First-principles data

When Gd2Zn6Ge3 (P-62m) is calculated with DFT-r2SCAN, the quadrupole coupling size (Ge) is 17.5 MHz and the highest NQR line (Ge) is 2.89 MHz.
When SrLa2YFe (P4/mmm) is calculated with DFT-r2SCAN, the quadrupole coupling size (La) is 14.7 MHz, the highest NQR line (La) is 2.87 MHz, the field gradient Vzz (Y) is -12.5 ×10²¹ V/m², the field gradient's asymmetry (Y) is 0.00, the field gradient Vzz (Fe) is -2.46 ×10²¹ V/m² and the field gradient's asymmetry (Fe) is 0.00.
We ran DFT-r2SCAN on ScIr2Ga2 (P4/mbm) and found that its quadrupole coupling size (Ga) is 15.3 MHz and its highest NQR line (Ga) is 8.65 MHz.
When NiRh6Pd (C2/m) is calculated with DFT-r2SCAN, the quadrupole coupling size (Pd) is 7.55 MHz and the highest NQR line (Pd) is 2.10 MHz.
We ran DFT-r2SCAN on MgZnHfO4 (Imma) and found that its quadrupole coupling size (Zn) is 8.01 MHz, its highest NQR line (Zn) is 2.19 MHz, its field gradient Vzz (Hf) is -16.7 ×10²¹ V/m², its field gradient's asymmetry (Hf) is 0.89, its quadrupole coupling size (Hf) is 1357 MHz and its highest NQR line (Hf) is 266 MHz.
When CaMnO(BO3) (Pnma) is calculated with r2SCAN+U, the quadrupole coupling size (Mn) is 24.0 MHz, the highest NQR line (Mn) is 6.81 MHz, the field gradient Vzz (B) is 2.67 ×10²¹ V/m², the field gradient's asymmetry (B) is 0.08, the quadrupole coupling size (B) is 2.62 MHz and the highest NQR line (B) is 1.31 MHz.
We ran DFT-r2SCAN on pyrochlore Lu2Ti2O7 and found that its quadrupole coupling size (Ti) is 30.5 MHz and its highest NQR line (Ti) is 6.54 MHz.
We ran r2SCAN+rVV10 on C13H19AlCl2N2 (C2/c) and found that its quadrupole coupling size (Al) is 6.86 MHz, its highest NQR line (Al) is 1.89 MHz, its field gradient Vzz (Cl) is 11.1 ×10²¹ V/m², its field gradient's asymmetry (Cl) is 0.20, its quadrupole coupling size (Cl) is 21.8 MHz and its highest NQR line (Cl) is 11.0 MHz.
We ran DFT-r2SCAN on ordered SrGa1.5Al0.5 (P-6m2) and found that its quadrupole coupling size (Al) is 6.49 MHz and its highest NQR line (Al) is 1.95 MHz.
When TiMnP (Pnma) is calculated with DFT-r2SCAN, the quadrupole coupling size (Mn) is 14.1 MHz, the highest NQR line (Mn) is 3.92 MHz, the field gradient Vzz (P) is -1.08 ×10²¹ V/m² and the field gradient's asymmetry (P) is 0.29.
When TiMnRhAl (I-4m2) is calculated with DFT-r2SCAN, the quadrupole coupling size (Mn) is 2.28 MHz, the highest NQR line (Mn) is 0.684 MHz, the field gradient Vzz (Rh) is 0.68 ×10²¹ V/m², the field gradient's asymmetry (Rh) is 0.00, the field gradient Vzz (Al) is -0.38 ×10²¹ V/m² and the field gradient's asymmetry (Al) is 0.19.
We ran r2SCAN+rVV10 on ordered Cs0.5Li0.5MgCl3 (C2/c) and found that its quadrupole coupling size (Li) is 0.034 MHz, its highest NQR line (Li) is 0.017 MHz, its field gradient Vzz (Mg) is 1.29 ×10²¹ V/m², its field gradient's asymmetry (Mg) is 0.50, its quadrupole coupling size (Mg) is 6.19 MHz and its highest NQR line (Mg) is 1.78 MHz.